{"formula": "tetragonal BaTiO3", "sg": "P4mm", "case": "Y on Ba's site", "xc": "DFT-r2SCAN", "remark": "the perfect host is probably unstable at 0 K", "nearest-neighbour distance dNN of Y (neighbour: O), charge +1 [angstrom]": 2.31, "Δr(Y) from the lattice site, q = +1 [angstrom]": 0.52}
{"formula": "*AlFI → *AlI + *F on the Al/Co-terminated CoAl(110) facet", "xc": "harmonic transition-state theory on RPBE//rev-vdW-DF2", "common logarithm of the rate constant of the back reaction in s⁻¹ per site, at 300 °C and unit coverages": 11.8}
{"formula": "gaseous HfCl⁻", "case": "triplet, anion of: hafnium monochloride", "xc": "ωB97X-D3(BJ)", "Hirshfeld charge q(Hf) [e]": -0.60, "Hirshfeld charge q(Cl) [e]": -0.40, "Hirshfeld ρs(Hf)": 1.96, "Hirshfeld ρs(Cl)": 0.04}
{"formula": "Cl-covered Si(001)-2×1", "case": "reaction Si2H6(g) + Cl* → SiH3* + SiH3Cl(g) (exchange with a surface group; the two bonds swap partners) at a surface Si atom, 2.36 nm² supercell", "xc": "ωB97M-V//r²SCAN+rVV10 with a CCSD(T) cluster correction", "remark": "not checked against measurements", "adsorption energy of the reactant before it reacts (negative values mean binding) [eV]": -0.25, "overall reaction energy, from separated reactants to separated products [eV]": -0.41, "reaction energy excluding product desorption (separated reactants to adsorbed products) [eV]": -0.41}